Simulation summary

Lu2Cu2In(100) in P4/mbm (thickness t = 10.9 Å) was studied in HSE06 hybrid DFT, where its E_vac − EF equals 3.33 eV.
Cr2O3(010) in Immm (thickness t = 7.7 Å) was studied in r2SCAN meta-GGA (remark: not the ground state), where its surface energy equals 1.32 J/m2.
Within r2SCAN+rVV10, Zr2CoNiSb2(110) in I-42d (thickness t = 6.4 Å) is found to have a surface energy of 1.67 J/m2.
Within r2SCAN+SOC, ordered Hf0.2Zr0.8Zn(110) in P4/mmm (thickness t = 9.3 Å) (remark: doubtful: it includes the strain energy of another functional's geometry) is found to have a surface energy of 1.86 J/m2.
ordered Sb2S0.5Se0.5Te2 in Cm was studied in rev-vdW-DF2 (remark: doubtful: the gap is so narrow that the bands may be inverted), where its hole conductivity effective mass (directional harmonic mean) equals 0.182 m₀.
Within HSE06 hybrid DFT, TiVZn4(110) in P4/mmm (thickness t = 5.8 Å) (remark: doubtful: the cells may be in different spin or electronic states, so their differences needn't come from the stated change) is found to have an E_vac − EF of 4.11 eV.
Within r2SCAN meta-GGA, a (100) slab of Pd5Ni7 (thickness ≈ 12 Å, indexed as {10-12} in the underlying hexagonal cell, Pt substituted for the outermost Pd) is found to have an E_vac − EF of 4.90 eV.
MgHfAs2(11-20) in R3m (thickness t = 7.6 Å) was studied in HSE06 hybrid DFT, where its electron affinity (EA) equals 4.05 eV.
Within HSE06 hybrid DFT, ordered CdS0.5Te0.5 in I-42d is found to have a crystal density of 5.314 g cm⁻³, a mean nearest-neighbour distance of 2.634 Å, an a of 6.227 Å, a unit-cell edge length c of 12.40 Å and a mean separation ⟨d⟩ between tellurium and its 4 closest neighbors of 2.826 Å.
Zr8C3N2 in C2/m was studied in DFT (PBEsol), where its lowest ω_opt(Γ) (< 0 if imaginary) equals 162.8 cm^-1.
A C-on-N substitution in Ba2NH in R3m (substitution level 1/7) was studied in DFT (PBEsol), where its energy of substitution equals 3.95 eV.
Within PBEsol+D3(BJ), the (100) surface of Na2InGaSe4 in I-4 (16.8 Å film) is found to have an ionization potential (IP) of 5.51 eV.
Within r2SCAN+SOC, a Pt-on-Au substitution (next to 11 Au and 1 Ti) in TiAu8 in I4/mmm (substitution level 1/24) (remark: doubtful: it includes the strain energy of another functional's geometry) is found to have an energy of substitution of -0.21 eV.
Zr3GaSe in Cmcm was studied in r2SCAN meta-GGA, where its θD^el equals 295.3 K.
Ag substituting for Sn in SnTiNb2S8 in C2 (1 in 4) was studied in GFN1-xTB (tight binding), where its near-Fermi-level density of states (DOS, window half-width ≈ 0.4 eV) equals 0.869 states/eV per atom.
CaZr4Zn5(110) in P4/mmm (thickness t = 4.7 Å) was studied in DFT (PBEsol), where its surface energy equals 1.55 J/m2.